Task: estimate the r2SCAN+rVV10 result for Cd-doped wurtzite ZnO with Cd on 4.17% of cation sites (stress-free, one quasi-random Zn46Cd2O48 cell, uniform polarization reversal through the layered hexagonal structure) (remark: not checked against measurements).
Answer: switching barrier 106.9 meV per formula unit, energy of the reversed state relative to the start, with the dopants left in place 0.0 meV per formula unit and spontaneous polarization (half the charge switched along c) 84.5 μC/cm²

Q: What does r2SCAN+rVV10 give for Ca-doped polar orthorhombic Hf0.5Zr0.5O2 (Pca2₁) with Ca on 6.25% of cation sites and charge-compensating vacancies on 3.12% of O sites (stress-free, one quasi-random Hf15Zr15Ca2O62 cell, uniform polarization reversal with oxygen crossing the cation planes, through Pbcm) (remark: not checked against measurements)?
A: The switching barrier is 142.1 meV per formula unit, the energy of the reversed state relative to the start, with the dopants left in place is 1.4 meV per formula unit and the spontaneous polarization (half the charge switched along c) is 64.1 μC/cm².

Q: What does r2SCAN give for Sc-doped wurtzite GaN with Sc on 33.3% of cation sites ((0001) film at -2% biaxial strain, one quasi-random Ga32Sc16N48 cell, lowest unconstrained path found for polarization reversal in 48 formula units) (remark: not checked against measurements)?
A: The switching barrier is 87.2 meV per formula unit.

Q: What does r2SCAN give for polar orthorhombic (Pca21) Hf0.5Zr0.5O2 with Ce on 6.25% of the cation sites ((111) film at +1% biaxial strain, one quasi-random Hf15Zr15Ce2O64 cell, uniform polarization reversal with oxygen crossing the cation planes, through Pbcm) (remark: not checked against measurements)?
A: The switching barrier is 166.5 meV per formula unit, the energy of the reversed state relative to the start, with the dopants left in place is -3.1 meV per formula unit and the spontaneous polarization (half the charge switched along c) is 71.6 μC/cm².

Q: What does LDA give for La-doped wurtzite GaN with La on 8.33% of cation sites ((0001) film at +2% biaxial strain, one quasi-random Ga44La4N48 cell, uniform polarization reversal through the layered hexagonal structure) (remark: not checked against measurements)?
A: The switching barrier is 426.2 meV per formula unit, the energy of the reversed state relative to the start, with the dopants left in place is 1.3 meV per formula unit and the spontaneous polarization (half the charge switched along c) is 120.5 μC/cm².

Q: What does r2SCAN+rVV10 give for Lu/Ta co-substituted Pca2₁ HfO2 (Lu on 12.5% of cation sites, Ta on 12.5% of cation sites) (stress-free, one quasi-random Hf24Lu4Ta4O64 cell, uniform polarization reversal through the tetragonal structure) (remark: not checked against measurements)?
A: The switching barrier is 69.8 meV per formula unit, the energy of the reversed state relative to the start, with the dopants left in place is -1.4 meV per formula unit and the spontaneous polarization (half the charge switched along c) is 54.1 μC/cm².

Q: What does PBEsol give for Lu-doped wurtzite AlN with Lu on 16.7% of cation sites ((0001) film at -2% biaxial strain, one quasi-random Al40Lu8N48 cell, uniform polarization reversal through the layered hexagonal structure) (remark: not checked against measurements)?
A: The switching barrier is 493.8 meV per formula unit, the energy of the reversed state relative to the start, with the dopants left in place is 3.5 meV per formula unit and the spontaneous polarization (half the charge switched along c) is 131.9 μC/cm².

Task: estimate the r2SCAN+rVV10 result for polar orthorhombic ZrO2 with Ce substituting for 9.38% of the cations (stress-free, one quasi-random Zr29Ce3O64 cell, uniform polarization reversal through the tetragonal structure) (remark: not checked against measurements).
Answer: switching barrier 27.1 meV per formula unit, energy of the reversed state relative to the start, with the dopants left in place 2.7 meV per formula unit and spontaneous polarization (half the charge switched along c) 49.3 μC/cm²

Task: estimate the HSE06 on r2SCAN+rVV10 geometries result for polar orthorhombic (Pca21) HfO2 with Sn on 12.5% of the cation sites (stress-free, one quasi-random Hf28Sn4O64 cell, uniform polarization reversal with oxygen crossing the cation planes, through Pbcm) (remark: not checked against measurements).
Answer: switching barrier 195.3 meV per formula unit

Q: What does HSE06 on r2SCAN+rVV10 geometries give for La-doped wurtzite Al0.75Sc0.25N with La on 8.33% of cation sites ((0001) film at +3% biaxial strain, one quasi-random Al32Sc12La4N48 cell, uniform polarization reversal through the layered hexagonal structure) (remark: not checked against measurements)?
A: The switching barrier is 174.8 meV per formula unit.

Q: What does PBEsol give for orthorhombic Pca2_1 ZrO2 doped with Ge on 3.12% of the cation sites, with uncompensated vacancies on 3.12% of the O sites (stress-free, one quasi-random Zr31GeO62 cell, uniform polarization reversal with the polar and spacer layers swapping roles) (remark: not checked against measurements)?
A: The switching barrier is 32.0 meV per formula unit, the energy of the reversed state relative to the start, with the dopants left in place is -0.2 meV per formula unit and the spontaneous polarization (half the charge switched along c) is 50.5 μC/cm².

Q: What does PBEsol give for Y-doped wurtzite AlN with Y on 16.7% of cation sites ((0001) film at +3% biaxial strain, one quasi-random Al40Y8N48 cell, lowest unconstrained path found for polarization reversal in 48 formula units) (remark: not checked against measurements)?
A: The switching barrier is 52.6 meV per formula unit.

Task: estimate the r2SCAN result for Y-doped wurtzite Ga0.75Sc0.25N with Y on 12.5% of cation sites (stress-free, one quasi-random Ga30Sc12Y6N48 cell, lowest unconstrained path found for polarization reversal in 48 formula units) (remark: not checked against measurements).
Answer: switching barrier 65.7 meV per formula unit

Task: estimate the r2SCAN+rVV10 result for Al-doped wurtzite Ga0.75Sc0.25N with Al on 25% of cation sites (stress-free, one quasi-random Ga24Sc12Al12N48 cell, lowest unconstrained path found for polarization reversal in 48 formula units) (remark: not checked against measurements).
Answer: switching barrier 84.8 meV per formula unit

Task: estimate the HSE06 on r2SCAN+rVV10 geometries result for orthorhombic (oIII, Pca2_1) HfO2 with 3.12% of its oxygen sites left vacant without charge compensation ((001) film at 0% biaxial strain, Hf32O62 cell, lowest unconstrained path found for polarization reversal in 32 formula units) (remark: not checked against measurements; a path that begins at a vacancy wasn't tried).
Answer: switching barrier 43.2 meV per formula unit

Task: estimate the PBEsol result for B-doped wurtzite Al0.75Sc0.25N with B on 4.17% of cation sites (stress-free, one quasi-random Al34Sc12B2N48 cell, uniform polarization reversal through the layered hexagonal structure) (remark: not checked against measurements).
Answer: switching barrier 96.3 meV per formula unit and energy of the reversed state relative to the start, with the dopants left in place 0.3 meV per formula unit

Task: estimate the r2SCAN result for polar orthorhombic ZrO2 with Si substituting for 6.25% of the cations (stress-free, one quasi-random Zr30Si2O64 cell, uniform polarization reversal with the polar and spacer layers swapping roles) (remark: not checked against measurements).
Answer: switching barrier 17.2 meV per formula unit, energy of the reversed state relative to the start, with the dopants left in place 0.0 meV per formula unit and spontaneous polarization (half the charge switched along c) 37.6 μC/cm²

Task: estimate the HSE06 on r2SCAN+rVV10 geometries result for polar orthorhombic (Pca21) HfO2 with Y on 12.5% of the cation sites and compensating vacancies on 3.12% of the O sites (stress-free, one quasi-random Hf28Y4O62 cell, uniform polarization reversal with the polar and spacer layers swapping roles) (remark: not checked against measurements).
Answer: switching barrier 45.9 meV per formula unit

Task: estimate the r2SCAN result for wurtzite ZnO with Mg on 25% of the cation sites, with the dopants filling adjacent basal planes in turn (stress-free, Zn36Mg12O48 cell, lowest unconstrained path found for polarization reversal in 48 formula units) (remark: not checked against measurements).
Answer: switching barrier 57.6 meV per formula unit

Task: estimate the LDA result for Ba-doped polar orthorhombic ZrO2 (Pca2₁) with Ba on 9.38% of cation sites and charge-compensating vacancies on 4.69% of O sites (stress-free, one quasi-random Zr29Ba3O61 cell, lowest unconstrained path found for polarization reversal in 32 formula units) (remark: not checked against measurements; the polar phase is strongly distorted; the saddle is unconfirmed).
Answer: switching barrier 27.5 meV per formula unit

Q: What does PBEsol give for Gd-doped wurtzite AlN with Gd on 8.33% of cation sites ((0001) film at +1% biaxial strain, one quasi-random Al44Gd4N48 cell, lowest unconstrained path found for polarization reversal in 48 formula units) (remark: not checked against measurements)?
A: The switching barrier is 67.2 meV per formula unit.

Q: What does r2SCAN+rVV10 give for B-doped wurtzite Al0.67Sc0.33N with B on 8.33% of cation sites ((0001) film at -1% biaxial strain, one quasi-random Al28Sc16B4N48 cell, lowest unconstrained path found for polarization reversal in 48 formula units) (remark: not checked against measurements)?
A: The switching barrier is 52.0 meV per formula unit.

Q: What does r2SCAN give for Ca-doped polar orthorhombic Hf0.5Zr0.5O2 (Pca2₁) with Ca on 3.12% of cation sites and charge-compensating vacancies on 1.56% of O sites ((001) film at +2% biaxial strain, one quasi-random Zr16Hf15CaO63 cell, uniform polarization reversal with the polar and spacer layers swapping roles) (remark: not checked against measurements)?
A: The switching barrier is 10.6 meV per formula unit, the energy of the reversed state relative to the start, with the dopants left in place is 7.9 meV per formula unit and the spontaneous polarization (half the charge switched along c) is 39.6 μC/cm².

Task: estimate the HSE06 on r2SCAN+rVV10 geometries result for wurtzite AlN with B on 12.5% of the cation sites (stress-free, one quasi-random Al42B6N48 cell, lowest unconstrained path found for polarization reversal in 48 formula units) (remark: not checked against measurements).
Answer: switching barrier 78.2 meV per formula unit

Q: What does PBEsol give for wurtzite ZnO with Mg on 16.7% of the cation sites ((0001) film at +3% biaxial strain, one quasi-random Zn40Mg8O48 cell, uniform polarization reversal through the layered hexagonal structure) (remark: not checked against measurements)?
A: The switching barrier is 91.4 meV per formula unit and the energy of the reversed state relative to the start, with the dopants left in place is -0.1 meV per formula unit.

Q: What does PBEsol give for Sc/Nb co-substituted Pca2₁ ZrO2 (Sc on 6.25% of cation sites, Nb on 6.25% of cation sites) (stress-free, one quasi-random Zr28Sc2Nb2O64 cell, lowest unconstrained path found for polarization reversal in 32 formula units) (remark: not checked against measurements; its saddle is one of uniform reversal)?
A: The switching barrier is 38.8 meV per formula unit.

Q: What does HSE06 on r2SCAN+rVV10 geometries give for Ba-doped polar orthorhombic HfO2 (Pca2₁) with Ba on 3.12% of cation sites and charge-compensating vacancies on 1.56% of O sites ((001) film at -1% biaxial strain, one quasi-random Hf31BaO63 cell, uniform polarization reversal with the polar and spacer layers swapping roles) (remark: not checked against measurements)?
A: The switching barrier is 86.6 meV per formula unit.

Q: What does r2SCAN+rVV10 give for w-GaN with 18.8% Ti and 6.25% compensating vacancies on the cation sublattice (stress-free, one quasi-random Ga36Ti9N48 cell, uniform polarization reversal through the layered hexagonal structure) (remark: not checked against measurements)?
A: The switching barrier is 274.5 meV per formula unit, the energy of the reversed state relative to the start, with the dopants left in place is 25.6 meV per formula unit and the spontaneous polarization (half the charge switched along c) is 130.4 μC/cm².

Q: What does HSE06 on r2SCAN+rVV10 geometries give for Lu/Ta co-substituted Pca2₁ ZrO2 (Lu on 3.12% of cation sites, Ta on 3.12% of cation sites) (stress-free, one quasi-random Zr30LuTaO64 cell, uniform polarization reversal with the polar and spacer layers swapping roles) (remark: not checked against measurements; the band's highest image may be no saddle; may be too low, as this method's own top may lie elsewhere; another path to the same state is lower)?
A: The switching barrier is 35.5 meV per formula unit.

Q: What does r2SCAN give for Sc-doped wurtzite AlN with Sc on 16.7% of cation sites ((0001) film at 0% biaxial strain, one quasi-random Al40Sc8N48 cell, lowest unconstrained path found for polarization reversal in 48 formula units) (remark: not checked against measurements)?
A: The switching barrier is 74.7 meV per formula unit.

Q: What does r2SCAN+rVV10 give for Fe-doped polar orthorhombic ZrO2 (Pca2₁) with Fe on 18.8% of cation sites and charge-compensating vacancies on 4.69% of O sites (stress-free, one quasi-random Zr26Fe6O61 cell, lowest unconstrained path found for polarization reversal in 32 formula units) (remark: not checked against measurements; the path passes a structure below both polar states; the saddle is unconfirmed; its saddle is one of uniform reversal)?
A: The switching barrier is 5.1 meV per formula unit.

Task: estimate the r2SCAN result for Sr-doped polar orthorhombic HfO2 (Pca2₁) with Sr on 3.12% of cation sites and charge-compensating vacancies on 1.56% of O sites ((111) film at -1% biaxial strain, one quasi-random Hf31SrO63 cell, lowest unconstrained path found for polarization reversal in 32 formula units) (remark: not checked against measurements).
Answer: switching barrier 38.2 meV per formula unit